| Crystal | Space group | Case | Method | Energy relative to the unstrained cell [meV/atom] | Mean in-plane stress, positive in tension [GPa] |
|---|---|---|---|---|---|
| SrCaTiMnO₆ | Pmmm | biaxially strained by -1.5% in the (001) plane | PET-OMat-S (machine-learned potential) | 5.585 | -5.285 |